First-principles data

| formula | symmetry | functional | thermal pressure slope ∂P$_{th}$/∂T along a at 300 K [MPa/K] | compressive thermal stress along b per unit temperature rise in a fixed cell at 300 K [MPa/K] | c-axis thermal pressure coefficient at 300 K [MPa/K] |
|---|---|---|---|---|---|
| silicon dioxide | I-42d | r2SCAN | 0.61 | 0.61 | -0.16 |
| delta′-dititanium nitride | - | r2SCAN | 3.0 | 3.0 | 2.6 |